DFT results

Ga4NP2As (I-42m, No. 121), +1.8% shear, axes [110] and [001] by DFT (PBEsol) -> lowest q = 0 optical phonon frequency ν_opt (minus sign if imaginary) 97.94 cm⁻¹